Computed values

- clean GaP(001)-2×4 with heterodimers, reaction AsH2C(CH3)3(g) → AsHC(CH3)3* + H* (dissociative adsorption; AsHC(CH3)3 goes to the Ga atom and H to the P atom) at the two atoms of one dimer (bare Ga and bare P), in-plane supercell area of 2.36 nm²: transition-state theory on RPBE//r2SCAN+rVV10 (remark: r2SCAN+rVV10 missed its lab check on barriers) log10 surface reaction rate constant (s⁻¹, from the adsorbed state, 400 °C) 7.7
- (101) face of α-cristobalite SiO₂ carrying 4.9 Si-CH₃ per nm², etch step (*O)3Si(CH3) + HF(g) + H2O(g) → (*O)3SiF + CH4(g) + H2O(g) (HF replacing CH3, with H2O as the proton's relay), simulation cell of 1.63 nm²: transition-state theory on HSE06-D3(BJ)//r2SCAN+rVV10 with a ωB97M-V cluster correction (remark: r2SCAN+rVV10 missed its lab check on barriers) log10 of the elementary-step rate constant in s⁻¹ from the adsorbed state at T = 25 °C -24.4, log10 of the elementary-step rate constant in s⁻¹ from the adsorbed state at T = 250 °C -9.3, log10 of the elementary-step rate constant in s⁻¹ from the adsorbed state at T = 600 °C -1.2
- amorphous Si2N2O with 1.7 NH2, 3.4 OH and 3.4 NH per nm², reaction NH2* + MeOH → OMe* + NH3 (surface group's replacement), in-plane supercell area of 1.18 nm²: transition-state theory on RPBE//r2SCAN+rVV10 (remark: not checked against measurements; a more strongly bound state lies off this path; its edge-sharing tetrahedra may be unusually reactive; one patch of a glass that a learned potential made; the gas binds more strongly elsewhere, from where a barrier would be higher) log10 surface reaction rate constant (s⁻¹, from the adsorbed state, 100 °C) -5.6, log10 surface reaction rate constant (s⁻¹, from the adsorbed state, 200 °C) -1.8, log10 surface reaction rate constant (s⁻¹, from the adsorbed state, 300 °C) 0.6, log10 surface reaction rate constant (s⁻¹, from the adsorbed state, 400 °C) 2.4
- otherwise clean GaAs(001)-c(4×4)α, reaction CH3* + H* → CH4(g) (recombinative desorption) at the two atoms of one dimer (Ga-CH3 and As-H), mid-block dimer, 1.28 nm² periodic cell: transition-state theory on r2SCAN+rVV10 (remark: this method missed its lab check on barriers; the surface rearranged as it relaxed) log10 of the rate constant in s⁻¹ at 400 °C 2.3, log10 of the rate constant in s⁻¹ at 550 °C 4.3, log10 of the rate constant in s⁻¹ at 700 °C 5.7
- otherwise H-passivated Ge(110) surface, reaction B(CH3)3(g) → B(CH3)2* + CH3* (dissociative adsorption) at two bonded surface atoms (bare Ge and bare Ge), A = 1.36 nm² per surface cell: transition-state theory on HSE06-D3(BJ)//r2SCAN+rVV10 (remark: r2SCAN+rVV10 missed its lab check on barriers) log10 k_ads→TS (k in s⁻¹) at 300 °C 5.7, log10 k_ads→TS (k in s⁻¹) at 400 °C 6.6, log10 k_ads→TS (k in s⁻¹) at 500 °C 7.4
- hydroxylated (1̄11) surface of monoclinic ZrO₂, bearing 4.5 bridging OH groups per square nanometre, reaction O-Zr(C5H5)(NMe2)2* + O3 → O-Zr(C5H5)(NMe2)(NMeCH2-OOOH)* (oxidant's insertion; following O-H* + ZrCp(NMe2)3 → O-Zr(C5H5)(NMe2)2* + HNMe2; the grafted Zr is bonded to two O of the surface), A = 1.33 nm² per surface cell: transition-state theory on RPBE//r2SCAN+rVV10 (remark: not checked against measurements; a barrierless path may exist; a lower path may exist; a spin crossing wasn't calculated; an electron probably moves on adsorption; one determinant describes ozone poorly; other bonds change too; the surface has already gained unpaired spins) log10 k_ads→TS (k in s⁻¹) at 100 °C 4.7, log10 k_ads→TS (k in s⁻¹) at 200 °C 6.4
- hydroxylated α-Al2O3(0001), with 15.3 bridging OH per nm², reaction O-Zr(NMe2)3* + H2O → O-Zr(NMe2)2(OH)* + HNMe2 (co-reactant's ligand exchange; following O-H* + Zr(NMe2)4 → O-Zr(NMe2)3* + HNMe2; the grafted Zr is bonded to one O and two OH of the surface), 1.37 nm² cell: transition-state theory on HSE06-D3(BJ)//r2SCAN+rVV10 (remark: r2SCAN+rVV10 missed its lab check on barriers; a lower path may exist) log₁₀ of the barrier-crossing rate constant (s⁻¹) from an intermediate at 100 °C 4.4, log₁₀ of the barrier-crossing rate constant (s⁻¹) from an intermediate at 200 °C 6.0, log₁₀ of the barrier-crossing rate constant (s⁻¹) from an intermediate at 300 °C 7.0, log₁₀ of the barrier-crossing rate constant (s⁻¹) from an intermediate at 400 °C 7.6
- β-Si₃N₄(0001) surface with 6.0 NH₂ groups and 6.0 NH groups per nm², etch step (*N)2(*NH)SiCl + HF(g) → (*N)2SiClF···*NH2 (HF adding across the Si-N back bond (to *NH)), simulation cell of 1.50 nm²: transition-state theory on HSE06-D3(BJ)//r2SCAN+rVV10 with a ωB97M-V cluster correction (remark: r2SCAN+rVV10 missed its lab check on barriers; a higher saddle may lie on the way) log10 of the elementary-step rate constant in s⁻¹ from the adsorbed state at T = 25 °C -17.2, log10 of the elementary-step rate constant in s⁻¹ from the adsorbed state at T = 250 °C -4.5, log10 of the elementary-step rate constant in s⁻¹ from the adsorbed state at T = 600 °C 2.3
- otherwise uncovered (110) surface of InP, reaction C2H5* + H* → C2H6(g) (recombinative desorption) at two bonded surface atoms (In-C2H5 and P-H), A = 1.47 nm² per surface cell: transition-state theory on RPBE//r2SCAN+rVV10 (remark: r2SCAN+rVV10 missed its lab check on barriers; a higher saddle may lie on the way) log10 of the rate constant in s⁻¹ at 400 °C 0.8, log10 of the rate constant in s⁻¹ at 550 °C 3.0, log10 of the rate constant in s⁻¹ at 700 °C 4.6
- bare monoclinic HfO2(-111), reaction TiCl4 → TiCl3* + Cl* (dissociative adsorption), 1.31 nm² cell: transition-state theory on RPBE//r2SCAN+rVV10 (remark: r2SCAN+rVV10 missed its lab check on barriers) log10 surface reaction rate constant (s⁻¹, from the adsorbed state, 100 °C) 5.1, log10 surface reaction rate constant (s⁻¹, from the adsorbed state, 200 °C) 6.6, log10 surface reaction rate constant (s⁻¹, from the adsorbed state, 300 °C) 7.6, log10 surface reaction rate constant (s⁻¹, from the adsorbed state, 400 °C) 8.3
- clean Si(111)-2×2 adatom model, reaction Si3H8(g) → SiH(SiH3)2* + H* (dissociative adsorption; SiH(SiH3)2 goes to the Si adatom and H to the Si rest atom) at an adatom and the nearest rest atom (bare Si and bare Si), in-plane supercell area of 1.54 nm²: transition-state theory on HSE06-D3(BJ)//r2SCAN+rVV10 (remark: r2SCAN+rVV10 missed its lab check on barriers) log10 surface reaction rate constant (s⁻¹, from the adsorbed state, 800 °C) 9.4, log10 surface reaction rate constant (s⁻¹, from the adsorbed state, 1000 °C) 9.8
- Si₀.₅Ge₀.₅(100)-(2×1), with one Cl on each dimer atom, etch step (*Si)GeCl3 + Cl(g) → *Si• + GeCl4(g) (Cl• breaking the last Ge-Si back bond, from the Ge side; once the site has reacted with 2 Cl2), site with one Ge atom initially bonded to three Cl (2.17, 2.18, 2.19 Å) and one Si (2.53 Å), 1.22 nm² surface cell: transition-state theory on RPBE//r2SCAN+rVV10 (remark: r2SCAN+rVV10 missed its lab check on barriers; a lower path may exist; includes the strain of a crowded layer; one random arrangement of the alloy; semilocal DFT tends to lower or remove radicals' barriers) log10 k_ads→TS (s⁻¹) at 25 °C, adsorbed state as reactant 5.0
- otherwise clean GaAs(110), reaction CH3* + H* → CH4(g) (recombinative desorption) at two bonded surface atoms (Ga-CH3 and N-H), 1.35 nm² cell: transition-state theory on HSE06-D3(BJ)//r2SCAN+rVV10 (remark: r2SCAN+rVV10 missed its lab check on barriers) log10 of the rate constant in s⁻¹ at 400 °C -1.5, log10 of the rate constant in s⁻¹ at 550 °C 1.2, log10 of the rate constant in s⁻¹ at 700 °C 3.0
- pristine W(110) surface, reaction Me* → CH2* + H* (ligand's decomposition on a metal; following CH4 → Me* + H), A = 1.13 nm² per surface cell: transition-state theory on r2SCAN+rVV10 log10 of the rate constant in s⁻¹ at 100 °C 7.0, log10 of the rate constant in s⁻¹ at 200 °C 8.3, log10 of the rate constant in s⁻¹ at 300 °C 9.2, log10 of the rate constant in s⁻¹ at 400 °C 9.9
- amorphous Ta2O5 with 4.7 OH per nm², reaction O-Ti(OiPr)3* + H2O → O-Ti(OH)(OiPr)2* + iPrOH (co-reactant's ligand exchange; following O-H* + Ti(OiPr)4 → O-Ti(OiPr)3* + iPrOH; the grafted Ti is bonded to two O and one OH of the surface), 1.27 nm² cell: transition-state theory on r2SCAN+rVV10 (remark: this method missed its lab check on barriers; one patch of a glass that a learned potential made; the barrier may be largely the molecule's release from another site; the products lie above the transition state) log10 k_ads→TS (k in s⁻¹) at 300 °C 5.5, log10 k_ads→TS (k in s⁻¹) at 400 °C 6.5
- otherwise uncovered (110) surface of InSb, reaction Cl* + H* → HCl(g) (recombinative desorption) at two top atoms that face each other across a trough (In-Cl and Sb-H), A = 1.80 nm² per surface cell: transition-state theory on r2SCAN+rVV10 (remark: this method missed its lab check on barriers; the products lie above the transition state) log10 of the rate constant in s⁻¹ at 300 °C 9.4, log10 of the rate constant in s⁻¹ at 400 °C 9.8, log10 of the rate constant in s⁻¹ at 500 °C 10.2
- Ta(110) with 0.8 Br per nm² on its terrace, etch step *Ta + *Br → TaBr(g) (the Ta is an adatom, and takes Br from the terrace), 1.23 nm² cell: transition-state theory on RPBE//r2SCAN+rVV10 (remark: not checked against measurements; a higher saddle may lie on the way; its electronic state is in doubt; the products lie above the transition state) log10 of the rate constant for crossing the barrier (in s⁻¹) at 25 °C 5.6, log10 of the rate constant for crossing the barrier (in s⁻¹) at 250 °C 8.6, log10 of the rate constant for crossing the barrier (in s⁻¹) at 600 °C 10.1
- bare InN(0001)-2×2 surface with In adatoms, reaction N2H4(g) → NH2* + NH2* (dissociative adsorption; NH2 goes to the In rest atom and NH2 to the In adatom) at an adatom and the nearest rest atom (bare In and bare In), A = 1.30 nm² per surface cell: transition-state theory on HSE06-D3(BJ)//r2SCAN+rVV10 (remark: r2SCAN+rVV10 missed its lab check on barriers; a structure isn't fully relaxed; its electronic state is in doubt) log10 k_ads→TS (k in s⁻¹) at 400 °C 3.3, log10 k_ads→TS (k in s⁻¹) at 550 °C 5.3, log10 k_ads→TS (k in s⁻¹) at 700 °C 6.6
- clean GaN(0001) with N adatoms, strained by −1.5% in its plane, reaction 2 N (adatoms) → N2(g) (desorption of a group V dimer) at two adatoms in neighbouring hollows (bare N and bare N), not counting the cost of moving one adatom there from the 2×2 pattern, 1.02 nm² cell: transition-state theory on HSE06-D3(BJ)//r2SCAN+rVV10 (remark: not checked against measurements; a spin crossing wasn't calculated; a structure isn't fully relaxed; its electronic state is in doubt; the forward barrier counts from a state in which a bond has already changed; the path was followed in a higher electronic state) log10 k (s⁻¹) for barrier crossing starting from an intermediate, 700 °C -2.1, log10 k (s⁻¹) for barrier crossing starting from an intermediate, 900 °C 0.7, log10 k (s⁻¹) for barrier crossing starting from an intermediate, 1100 °C 2.6
- (011̄2) GaF₃ at the fivefold site, ligand transfer F* + B(CH3)3 → CH3* + BF(CH3)2, which hands CH3 to a top Ga atom (originally bonded to 5 F), surface area of 2.01 nm² per cell: transition-state theory on HSE06-D3(BJ)//r2SCAN+rVV10 (remark: r2SCAN+rVV10 missed its lab check on barriers; a lower path may exist; the products lie above the transition state) log10 k_ads→TS (s⁻¹) at 150 °C, adsorbed state as reactant 9.7, log10 k_ads→TS (s⁻¹) at 250 °C, adsorbed state as reactant 10.3, log10 k_ads→TS (s⁻¹) at 350 °C, adsorbed state as reactant 10.6
- bixbyite In₂O₃(111) with a bridging hydroxyl coverage of 3.4 OH/nm², reaction OH* + N2H4 → NHNH2* + H2O (surface group's replacement), A = 1.78 nm² per surface cell: transition-state theory on HSE06-D3(BJ)//r2SCAN+rVV10 (remark: not checked against measurements; the barrier may be largely the molecule's release from another site; the products lie above the transition state) log10 k_ads→TS (k in s⁻¹) at 100 °C 3.2, log10 k_ads→TS (k in s⁻¹) at 200 °C 5.4, log10 k_ads→TS (k in s⁻¹) at 300 °C 6.8, log10 k_ads→TS (k in s⁻¹) at 400 °C 7.8
- otherwise Cl-covered Ge(001) with a (2×1) reconstruction, reaction Br* + H* → HBr(g) (recombinative desorption) at the two atoms of one dimer (Ge-Br and Sn-H), A = 2.56 nm² per surface cell: transition-state theory on HSE06-D3(BJ)//r2SCAN+rVV10 (remark: r2SCAN+rVV10 missed its lab check on barriers; the products lie above the transition state) log10 of the rate constant in s⁻¹ at 300 °C 1.4, log10 of the rate constant in s⁻¹ at 400 °C 3.1, log10 of the rate constant in s⁻¹ at 500 °C 4.4
- clean Si₀.₇₅Ge₀.₂₅(001)-(2×1) surface of a layer commensurate with the silicon lattice (−1.0% in-plane strain), reaction Sn (adatom) + Si (top layer) → Sn (top layer) + Si (adatom) (an adatom's exchange into the top layer), A = 2.36 nm² per surface cell: transition-state theory on rev-vdW-DF2//r2SCAN+rVV10 (remark: not checked against measurements; a spin crossing wasn't calculated; its electronic state is in doubt; one random arrangement of the alloy; this method's largest rise lies between other states) log10 of the rate constant in s⁻¹ at 400 °C 3.0, log10 of the rate constant in s⁻¹ at 600 °C 5.3, log10 of the rate constant in s⁻¹ at 800 °C 6.7, log10 of the rate constant in s⁻¹ at 1000 °C 7.6
- hexagonal La₂O₃(0001) hydroxylated to 10.0 OH/nm², reaction O-H* + InMe3 → O-InMe2* + CH4 (first ligand exchange), A = 1.20 nm² per surface cell: transition-state theory on rev-vdW-DF2//r2SCAN+rVV10 (remark: r2SCAN+rVV10 missed its lab check on barriers) log10 k_ads→TS (k in s⁻¹) at 400 °C 7.0
- bare AlN(0001̄)-2×2 surface with Al adatoms, reaction N2H4(g) → N2H3* + H* (dissociative adsorption; N2H3 goes to the Al adatom and H to the N rest atom) at an adatom and the nearest rest atom (bare Al and bare N), A = 1.00 nm² per surface cell: transition-state theory on HSE06-D3(BJ)//r2SCAN+rVV10 (remark: r2SCAN+rVV10 missed its lab check on barriers) log10 k_ads→TS (k in s⁻¹) at 1100 °C 10.8, log10 k_ads→TS (k in s⁻¹) at 1350 °C 11.1, log10 k_ads→TS (k in s⁻¹) at 1600 °C 11.3